| formula | case | method | remark | result |
|---|---|---|---|---|
| Ga replacing Si near the interface of an amorphous SiO2 layer on amorphous InGaZnO4 | 1.0 Å from interface 2 in a-SiO2, coordinated by 4 O | HSE06 | one site in one model; involves a charge at which the stack's own anions bond to each other; this method missed its lab check | transition level above valence band of amorphous InGaZnO4 (+1/-1) 1.11 eV; transition level below conduction band of amorphous InGaZnO4 (+1/-1) 1.51 eV; transition level above valence band of amorphous SiO2 (+1/-1) 2.20 eV; transition level below conduction band of amorphous SiO2 (+1/-1) 5.27 eV |
| an O vacancy with added N near the interface of amorphous Al2O3 on amorphous InGaZnO4 | 5.1 Å into the amorphous Al2O3 from interface 2 | r2SCAN | one site in one model; a metastable level in HSE06; the glass itself may hold the carrier; the defect moves or rebonds away from this site; includes a wider rearrangement of the stack; an unsure charge correction; the same calculation in HSE06 missed its lab check | transition level above valence band of amorphous InGaZnO4 (+3/+2) 0.94 eV |
| In replacing Hf near the interface of an amorphous HfO2 layer on amorphous InGaZnO4 | 0.4 Å from interface 1 in a-HfO2, coordinated by 6 O | r2SCAN | one site in one model; includes a wider rearrangement of the stack; involves a charge at which the stack's own anions bond to each other; not converged with the cell's size; the same calculation in HSE06 missed its lab check | transition level above valence band of amorphous InGaZnO4 (+1/-1) 0.70 eV |